According to PBEsol, TiTa5Re10N24 (C2/m) has a net spin moment of 0.00 μB per atom.
At the r²SCAN+U level, Ce6Cu2ZrO16 (#70) shows a net spin moment of 0.00 μB per atom.
According to r²SCAN+rVV10, NaSr5Ni6Ir2Zn2Si2 (P-3m1) has a net spin moment of 0.00 μB per atom.
At the r²SCAN+rVV10 level, Bi3SbS6 (R-3m) shows a net spin moment of 0.00 μB per atom.
At the r²SCAN+rVV10 level, GeTeSe (I212121) shows a net spin moment of 0.00 μB per atom.
At the r²SCAN+rVV10 level, La2ZnO4 (#139) shows a net spin moment of 0.00 μB per atom.
At the r²SCAN+rVV10 level, Rh2SnAs (#31) shows a net spin moment of 0.00 μB per atom.
According to r²SCAN+rVV10, orthorhombic CuGeO3 (#51) has a net spin moment of 0.00 μB per atom.
According to HSE06, KAgGeF6 (#150) has a net spin moment of 0.00 μB per atom.
According to r²SCAN, Nb5WPb2 (#99) has a net spin moment of 0.00 μB per atom.
According to r²SCAN+rVV10, RuOsS4 (#14) has a net spin moment of 0.00 μB per atom.
According to r²SCAN, Ni2Cu5Sn4Sb4 (#8) has a net spin moment of 0.00 μB per atom.